Calculated properties

TlSbF$_{6}$ [No. 148]
functional: PET-MAD-S 1.6 (machine-learned potential)
remark: without LO-TO splitting
top zone-centre optical mode: 627 cm^-1

yttrium aluminum oxide Y$_{6}$Al$_{3}$O$_{2}$ [No. 139]
functional: SevenNet-l3i5 (machine-learned potential)
remark: without LO-TO splitting
top zone-centre optical mode: 278 cm^-1

Ag2ZnGeS2Se2 [Fmm2]
functional: MACE-MPA-0+D3(BJ) (machine-learned potential)
remark: without LO-TO splitting
top zone-centre optical mode: 334 cm^-1

AuPb intermetallic [No. 194]
functional: GGA-PBEsol
remark: without LO-TO splitting
top zone-centre optical mode: 146 cm^-1

manganese vanadium telluride MnV$_{2}$Te$_{4}$ [No. 8]
functional: PET-OMat-S (machine-learned potential)
remark: doubtful: it relaxed to a cell whose proportions differ from the given one's by over 8%; without LO-TO splitting
top zone-centre optical mode: 225 cm^-1

ZrFeCo$_{4}$ intermetallic [No. 216]
functional: PET-OMat-S (machine-learned potential)
remark: without LO-TO splitting
top zone-centre optical mode: 339 cm^-1

Ni$_{3}$CoSn$_{3}$ intermetallic [No. 8]
functional: MACE-MPA-0 (machine-learned potential)
remark: without LO-TO splitting
top zone-centre optical mode: 255 cm^-1

Ni$_{5}$Au$_{2}$Sn intermetallic [No. 139]
functional: SevenNet-0 (machine-learned potential)
remark: without LO-TO splitting
top zone-centre optical mode: 225 cm^-1

WV4 [I4/m]
functional: MACE-MPA-0 (machine-learned potential)
remark: without LO-TO splitting
top zone-centre optical mode: 259 cm^-1

COTe [No. 160], at p = 2 GPa
functional: optB88-vdW
remark: without LO-TO splitting
top zone-centre optical mode: 1856 cm^-1

ordered Cd$_{0.5}$Zn$_{0.5}$Se [No. 156], (0001) in-plane biaxial strain of -1.2%
functional: Stillinger-Weber (force field)
remark: without LO-TO splitting
top zone-centre optical mode: 322 cm^-1

SrP$_{2}$PtO$_{6}$ [No. 166]
functional: MACE-MPA-0 (machine-learned potential)
remark: without LO-TO splitting
top zone-centre optical mode: 797 cm^-1